CuGeSiP3 (Cm)
functional: DFT-r2SCAN
avg. NN distance at the Cu site (4 neighbors): 2.257 Å

GaCuMgSe3 (Cm)
functional: DFT-HSE06
avg. NN distance at the Cu site (4 neighbors): 2.447 Å